DFT-HSE06 gives a N<sub>i</sub>-Zr<sub>Al</sub> pair in 2H-AlN (charge -1, spin 1/2, about C1 symmetry, nucleus: Al with 5 N at 1.93 to 2.01 Å, 3.76 Å from the atom with the most spin) (remark: this charge is never the stable one; the isotropic part lacks core polarization) an aluminum-27 A-tensor principal value closest to zero of 3.17 MHz, an intermediate-magnitude principal value of the ²⁷Al hyperfine tensor of 3.52 MHz and a largest-magnitude principal component of A(²⁷Al) of 17.4 MHz. DFT-HSE06 gives Cd on Al's site in α-Al2O3 [R-3c] (charge +1, spin 1, about C3 symmetry, nucleus: Al with 6 O at 1.85 to 1.98 Å, 1.88 Å from the atom with the most spin, mean of 3 alike) (remark: the isotropic part lacks core polarization) an aluminum-27 A-tensor principal value closest to zero of -3.48 MHz, an intermediate-magnitude principal value of the ²⁷Al hyperfine tensor of -5.02 MHz and a largest-magnitude principal component of A(²⁷Al) of -5.16 MHz.